DFT results

r2SCAN+rVV10 predicts that a short-circuited Cu(001)/PbZr0.5Ti0.5O3(001)/Cu(001) capacitor with a tetragonal P4mm film (17 cation planes thick, ending in (Zr,Ti)O2, ordered alloy, fcc Cu strained to fit the film, abrupt single-domain model, at the interface that the polarization points away from) (remark: not checked against measurements) has an O(film)–Cu(electrode) contacts per unit interface area of 12.6 per nm², a shortest O(film)–Cu(electrode) distance of 1.96 Å, a mean contact distance d(O_film–Cu_electrode) of 1.96 Å, a Zr(film)–Cu(electrode) contacts per unit interface area of 15.7 per nm², a shortest Zr(film)–Cu(electrode) distance of 2.72 Å and a mean contact distance d(Zr_film–Cu_electrode) of 3.14 Å.

r2SCAN+rVV10 predicts that a ferroelectric o-phase (Pca21) Hf0.5Zr0.5O2 (001) layer between two grounded Cu (111) contacts (8 cation planes thick, ordered alloy, fcc Cu strained to fit the film, abrupt single-domain model, polarization counted from cubic fluorite, at the interface that the polarization points away from) (remark: not checked against measurements) has an O(film)–Cu(electrode) contacts per unit interface area of 17.7 per nm², a shortest O(film)–Cu(electrode) distance of 1.96 Å, a mean contact distance d(O_film–Cu_electrode) of 2.08 Å, a Zr(film)–Cu(electrode) contacts per unit interface area of 13.9 per nm², a shortest Zr(film)–Cu(electrode) distance of 2.94 Å and a mean contact distance d(Zr_film–Cu_electrode) of 3.35 Å.